DFT results

r²SCAN+rVV10 predicts that a freestanding sheet of Li3InGa2S6 has a CBM depth below vacuum of 4.4 eV.
WC gives a freestanding sheet of HfSe2 a CBM depth below vacuum of 5.1 eV.
WC predicts that a freestanding sheet of ZrSSe (+1.5% biaxial strain in its plane) (remark: doubtful) has a CBM depth below vacuum of 5.1 eV.
PBE predicts that a freestanding sheet of SrBrI (remark: doubtful) has a CBM depth below vacuum of 2.2 eV.
PBE+U predicts that a freestanding sheet of Cr4S3OBr4 (+2% biaxial strain in its plane) has a CBM depth below vacuum of 5.5 eV.
PBE predicts that a freestanding sheet of GaSe (+0.5% uniaxial strain along a shortest lattice vector) has a CBM depth below vacuum of 4.0 eV.
LDA gives a freestanding sheet of Hf2ZrTiN4Br4 (+0.75% biaxial strain in its plane) (remark: doubtful) a CBM depth below vacuum of 5.3 eV.
HSE06 predicts that a freestanding sheet of BN (+1.6% biaxial strain in its plane) has a CBM depth below vacuum of 1.0 eV.
LDA predicts that a freestanding sheet of BiInS3 has a CBM depth below vacuum of 6.2 eV.
PBE0@PBE gives a sheet of WSSe (+3% biaxial strain in its plane) (remark: doubtful) a CBM depth below vacuum of 3.2 eV.
r2SCAN predicts that a freestanding sheet of AlCl3 (-2% biaxial strain in its plane) has a CBM depth below vacuum of 1.8 eV.
r2SCAN gives a freestanding sheet of Sc2SSeTe (remark: doubtful) a CBM depth below vacuum of 4.6 eV.